Simulation summary

crystal	symmetry	system	method	remark	result	experiment
Ge4STe3	Cm	Sb substituting for Te (site 1 of 4), 1 in 12	HSE06	doubtful: it includes the strain energy of another functional's geometry	substitution energy 0.73 eV	-
Hf2TiS2Se4	P-3m1	-	optB88-vdW	doubtful: the average over energy may be far from the value at the Fermi level itself, and can even change the other way	density of electronic states g(E) within roughly 0.4 eV on either side of the Fermi level 0.288 states/eV per atom	-
NbNi2Te2Se	P21/m	isolated sheet, number of layers: 1	r2SCAN+rVV10	doubtful: it includes the strain energy of another functional's geometry	formation energy -0.40 eV atom⁻¹	-
KHBr2	P63/mmc	neutral Br vacancy, 32-atom cell	PBEsol	doubtful	calculated largest energy gap near the Fermi level 2.002 eV	-
La4B2N5	C2/m	neutral B vacancy defect (v_B), 33 atoms per supercell	PBEsol	-	density of electronic states g(E) within roughly 0.4 eV on either side of the Fermi level 0.134 states/eV per atom	-
FrTl2In	P21/m	neutral Tl interstitial, 32-atom cell	HSE06	-	density of electronic states g(E) within roughly 0.4 eV on either side of the Fermi level 0.404 states/eV per atom	-
Ag2InAsTe4	I-4	-	RS-DDH	-	calculated largest energy gap near the Fermi level 1.023 eV; calculated energy of the lowest unoccupied state relative to the highest occupied state 1.023 eV	-
CaAg2GaS4	I-42m	Te-on-S substitution (Te_S), 1/16 substitution	HSE06	-	substitution energy 0.46 eV	-
3R-tungsten disulphide	-	-	MACE-MPA-0+D3(BJ) (machine-learned potential)	-	bulk modulus B0 60 GPa	WS2 (P63/mmc): bulk modulus 61 GPa
HP2-silicon disulfide	-	Ir-on-Si substitution (Ir_Si) (site 1 of 3), 1/12 substitution	r2SCAN	-	total spin magnetic moment of the cell 1 Bohr magnetons; largest local spin magnetic moment μ_spin 0.408 Bohr magnetons	-
LaCoNi	P-6m2	-	AM05	-	density of electronic states g(E) within roughly 0.4 eV on either side of the Fermi level 1.331 states/eV per atom	-
NbFeIrAl	F-43m	-	PET-OMat-S (machine-learned potential)	-	bulk modulus B0 219 GPa	-
InGa3As2Sb2	C2	Al-on-Ga substitution (Al_Ga) (site 2 of 2), 1/12 substitution	r2SCAN	-	calculated largest energy gap near the Fermi level 0.448 eV; calculated energy of the lowest unoccupied state relative to the highest occupied state 0.448 eV	-
SrGaAlS4	P4/nbm	-	PBEsol	-	calculated energy band gap 2.45 eV	-
Ta2WMoSe8	P-6m2	neutral Se vacancy (site 2 of 4), 36-atom cell	r2SCAN-L	-	density of electronic states g(E) within roughly 0.4 eV on either side of the Fermi level 0.406 states/eV per atom	-
Ta4FePt	P4/mcc	-	r2SCAN	-	density of electronic states g(E) within roughly 0.4 eV on either side of the Fermi level 0.856 states/eV per atom	-
CaLaSe2	I41/amd	neutral Se vacancy defect (v_Se), 32-atom simulation cell, with respect to the elemental phases	PET-MAD-S 1.6 (machine-learned potential)	-	formation energy 4.78 eV	-
Ni3Te2Se4(010) surface	C2/m	thickness t = 5.5 Å	HSE06	-	calculated energy band gap 0.00 eV	-
KIrS2	P-3m1	-	HSE12+SOC	-	calculated energy band gap 2.80 eV	-
Sr2La2CoTe2O12	R-3	-	PBEsol+SOC	-	largest local spin magnetic moment μ_spin 2.547 Bohr magnetons; largest absolute orbital contribution to an atom's magnetic moment 0.159 Bohr magnetons	-
LaCu2Zn2	I4/mmm	neutral interstitial Cu (Cu_i), 25-atom simulation cell, with respect to the elemental phases	HSE06	doubtful: it includes the strain energy of another functional's geometry	formation energy 0.86 eV	-
Sn2BiSbS5	Cm	-	PET-OMAD-S+D3(BJ) (machine-learned potential)	-	volume per atom 24.0 Å³/atom	-
Mg2ZrO4	C2/m	-	r2SCAN+rVV10	-	calculated energy band gap 4.43 eV	-
Y2AgZn3Ga4	P-4m2	Cd-on-Zn substitution (Cd_Zn) (4-fold site), 1/12 substitution	PBEsol	-	density of electronic states g(E) within roughly 0.4 eV on either side of the Fermi level 0.346 states/eV per atom	-
InAl3B2P6	P3m1	Si substituting for Al (site 1 of 3), 1 in 9	HSE06	doubtful	total spin magnetic moment of the cell 0.500 Bohr magnetons; largest local spin magnetic moment μ_spin 0.017 Bohr magnetons	-
Mg5Zn4Al4(101) surface	I4/m	thickness t = 7.6 Å	r2SCAN	-	E_vac − EF 3.91 eV	-
Ba2MgSO6(110) surface	Fm-3m	thickness t = 5.5 Å	r2SCAN	-	E_surf 1.09 J/m^2	-
CrNi5C2N2	Cm	-	PBEsol	-	formation energy 0.16 eV atom⁻¹	-
Ba2Ca3Ag2(001) surface	C2/m	thickness t = 8.8 Å	optB86b-vdW	-	E_vac − EF 2.90 eV	-
Y6AlTe2	P-62m	neutral Te-on-Y antisite defect (Te_Y) (11-fold site), 27-atom simulation cell, with respect to the elemental phases	PBEsol	-	formation energy -1.64 eV	-
CdSn4Se5(100) surface	I4/m	thickness t = 18.6 Å	WC	-	ionisation energy 4.32 eV	-
Nb6VPt	I4/mmm	neutral Nb-on-Pt antisite, 32-atom cell, from the pure elements	SevenNet-l3i5 (machine-learned potential)	-	formation energy 1.48 eV	-